Simulation summary

ωB97X-D3(BJ) gives the vapor-phase oxidative addition (OA) step IrH(PF3)3 + HCl → IrH2Cl(PF3)3 a Hirshfeld partial charge on the Ir atom of the first reactant of -0.23 e, a R_Cl–H (reacting bond in reactant 2) of 1.28 Å, a Mayer bond order of the reacting Cl-H bond in the second reactant of 0.99 and a Hirshfeld (stockholder) charge of chlorine in the second reactant of -0.13 e.